{"formula": "Mo(110) without adsorbates", "case": "one impact of a neutral 25 eV Ar atom, incident along the normal, on a line that passes 0.87 Å from Mo at the top and 0.84 Å from Mo 2.1 Å below the top, slab at 0 K", "xc": "r2SCAN molecular dynamics", "remark": "not checked against measurements; one trajectory, not a mean", "kinetic energy of the reflected Ar [eV]": 9.30, "share of its energy that the reflected Ar keeps [%]": 37.2, "exit angle of the reflected Ar (from the normal) [degrees]": 29, "scattering angle of the reflected Ar (from its incident direction) [degrees]": 151}
{"formula": "Si-Si cleavage step of SiGe etching by aqueous HF (modeled with the SiH(GeH3)(SiH3)-SiH3 cluster)", "case": "3 further explicit waters, etchant at 1 mol/L, associative path", "xc": "PBE0-D3(BJ)/SMD//B3LYP-D4", "remark": "this method missed its lab check; the change with temperature is unreliable", "log10 of the Eyring rate per bond in s⁻¹ (80 °C, 1 mol/L of etchant)": -7.2}
{"formula": "(001) silicon with ZrO2 over an interlayer of SiO2", "case": "mean line of the regular Si atoms inside the amorphous SiO2 on the channel's lower face in a stack", "xc": "HSE06 ΔSCF", "remark": "one small model of the interface; includes this model's interface dipole", "core-level Si 2p binding energy (from the valence band maximum of Si, calibrated to one measured line) [eV]": 103.03}
{"formula": "H interstitial near the amorphous Al2O3/amorphous In3GaZn2O8 interface", "case": "2.8 Å into the amorphous In3GaZn2O8 from interface 1, bonded to 1 O at charge +1, bonded to 1 In + 1 Zn at charge -1", "xc": "HSE06 hybrid DFT", "remark": "one site in one model", "net spin moment (charge state 0) [μB]": 1, "length of the H atom's shortest bond, to Zn (charge state 0) [Å]": 1.826, "intrinsic atomic orbital (IAO) charge of the H atom (charge state 0) [e]": -0.04, "largest Hirshfeld spin of one atom, on H (charge state 0) [μB]": 0.42}
{"formula": "Si2N2O", "sg": "Cmc21", "case": "F on O's site next to a vacancy of Si, charge -3, atom: F with 1 Si at 1.58 Å, part of the defect", "xc": "PBEsol ΔSCF on r2SCAN geometries", "remark": "such values missed their lab check, which had only other elements", "core-level F 1s binding-energy shift (relative to F on O's site at charge +1) [eV]": -4.77}
{"formula": "the aqueous cleavage of the Si-N bond of Si(OH)3-NHSiF3 (a cluster model of silicon nitride) by HF2⁻", "case": "3 further explicit waters, etchant at 1 mol/L, associative path", "xc": "r2SCAN-D4/SMD//B3LYP-D4", "remark": "this method missed its lab check", "Gibbs energy of the third intermediate relative to the separated reactants (adduct, 25 °C) [kJ/mol]": 7.5, "Gibbs energy of the fourth transition state relative to the separated reactants (Si-N breaks, 25 °C) [kJ/mol]": 9.8, "Gibbs energy of the product complex relative to the separated reactants (25 °C) [kJ/mol]": -32.8}
{"formula": "bare (001) face of TiSi2 in the C54 structure (Strukturbericht notation)", "case": "reaction [C2H3O2]* + Hf(NMe2)4 → NMe2* + [C2H3O2]Hf(NMe2)3* (Hf(NMe2)4 = tetrakis(dimethylamido)hafnium) at a full inhibitor layer of acetic acid (bound by AcOH → C2H3O2* + H*; 3.2 per nm²), 1.57 nm² cell, gas at 10 Pa", "xc": "transition-state theory on rev-vdW-DF2//r2SCAN+rVV10", "remark": "not checked against measurements; from a constrained structure, not a true saddle; the product can fall back, so it assumes a further step that takes 1 s; the slab has a lower form; with estimated vibrations", "log10 of the net rate per site in s⁻¹, ignoring competing reactions (150 °C)": -19.0, "log10 of the net rate per site in s⁻¹, ignoring competing reactions (250 °C)": -19.2, "log10 of the net rate per site in s⁻¹, ignoring competing reactions (350 °C)": -19.4}
{"formula": "loss of one Zn atom from Zn(OH) to give OH in the gas phase", "xc": "ωB97M-V//ωB97X-D3(BJ)", "remark": "not checked against measurements", "bond dissociation energy at 0 K [eV]": 1.74}
{"formula": "IrGe4", "sg": "#152", "case": "r2SCAN structure", "xc": "LAK + Boltzmann transport with a constant mean free path", "remark": "the same calculation in r2SCAN missed its lab check; so anisotropic that a polycrystal's value can lie far from the mean", "apparent carrier density from the size of the mean Hall coefficient at 295 K [×10²² cm⁻³]": 0.316}
{"formula": "hydroxylated monoclinic HfO2(-111), with 2.3 terminal OH and 2.3 bridging OH per nm²", "case": "O atom (bonded to C) of intact adsorbed W(CO)6, coverage 0.76 per nm²", "xc": "r2SCAN on r2SCAN+rVV10 geometries", "remark": "a bond of the surface opens", "Bader charge of O (ground state) [e]": -1.14, "Bader charge of O (with the core hole, counting its charge) [e]": -0.69, "adsorbate's gain of Bader electrons with the core hole (which overstates the charge transfer)": 0.16}
{"formula": "amorphous InGaZnO4 of low density (5.24 g/cm³)", "case": "In atom (neighbours O at 2.00, 2.18, 2.21 and 2.22 Å; nearest metal In at 3.03 Å; 2.19 Å from the defect) with the most spin in its sphere at an O vacancy (charge +1; the missing O was bonded to 2 In and 2 Zn; nearest metals In at 2.2 Å, Zn at 2.4 Å, In at 2.5 Å, Zn at 2.6 Å and Ga at 3.7 Å)", "xc": "HSE06 on r2SCAN geometries", "remark": "not checked against measurements; a learned potential made the glass; this method's Ga and In couplings were 30 to 70% too small in two measured radicals; the isotropic part lacks core polarization; this form is never the stable one in HSE06", "isotropic ¹¹⁵In hyperfine coupling [MHz]": 2552, "principal ¹¹⁵In hyperfine value (smallest in size) [MHz]": 2487, "principal ¹¹⁵In hyperfine value (middle in size) [MHz]": 2493, "principal ¹¹⁵In hyperfine value (largest in size) [MHz]": 2675}
{"formula": "initially clean Ir(111) after adsorption of 23.6 F atoms per nm²", "case": "reaction 1/2 F2(g) → F(surface), 0.76 nm² cell", "xc": "r2SCAN+rVV10", "remark": "this method missed its lab check; a rebuilt layer, which a real surface needn't reach", "mean reaction energy (from zero up to this coverage) [eV]": -2.31, "mean reaction energy (from 15.7 per nm² up to this coverage) [eV]": -1.68}
{"formula": "the aqueous conversion of [Cu(H2NSO3)(H2O)3] (roughly tetrahedral, singlet, ligand bound by 1 amide N) to [Cu(H2NSO3)(H2O)] (linear, singlet, ligand bound by 1 amide N)", "case": "balanced by liquid water; ligand, in any protonation state: sulfamate", "xc": "ωB97M-V/SMD//B3LYP-D4 with no outer waters", "remark": "not checked against measurements", "standard Gibbs energy change at 25 °C [kJ/mol]": -5.7}
{"formula": "gaseous WOCl4(AsH3)⁻", "case": "doublet, anion of: (arsine)tetrachlorooxotungsten", "xc": "ωB97X-D3(BJ)", "Hirshfeld spin population on each Cl atom": 0.05, "Hirshfeld spin population on the arsine ligand": 0.00}
{"formula": "indium zinc oxide (amorphous, 1 In per 3 Zn)", "case": "O atom (bonded to 1 In and 3 Zn at 1.89 to 2.41 Å), defect-free, quenched sample 4", "xc": "HSE06 on r2SCAN geometries", "remark": "such values missed their lab check; a learned potential made the glass; the sign means little, as η is near 1", "quadrupole coupling C_Q of ¹⁷O [MHz]": 1.36}
{"formula": "monoclinic HfO2 of space group P21/c doped with La (6.25% of cation sites) and Si (3.12% of cation sites), compensated by vacancies on 1.56% of O sites", "case": "stress-free, one quasi-random Hf29La2SiO63 cell", "xc": "DFT (PBEsol)", "remark": "not checked against measurements", "mean optical permittivity": 4.84}